[r²SCAN+rVV10] P42/nmc tetragonal ZrO2, Sc on 12.5% of cation sites, compensating O vacancies on 3.12% of O sites, epitaxially strained to the (001) plane of the polar phase at -2% biaxial strain, in its own lowest-energy orientation, single Zr28Sc4O62 SQS: mean Bader charge on Sc atoms = 2.12 e, mean Bader charge on Zr atoms = 2.69 e, mean Bader charge on O atoms = -1.35 e
[r²SCAN+rVV10] (Sc, P)-codoped t-Hf0.5Zr0.5O2 (P42/nmc) with dopants on 6.25% and 6.25% of cation sites, respectively, zero pressure, one Hf14Zr14Sc2P2O64 SQS (remark: the tetragonal cell is distorted, and is tetragonal only on average): mean Bader charge on Sc atoms = 2.14 e, mean Bader charge on Hf atoms = 2.73 e, mean Bader charge on Zr atoms = 2.70 e, mean Bader charge on P atoms = 3.87 e, mean Bader charge on O atoms = -1.38 e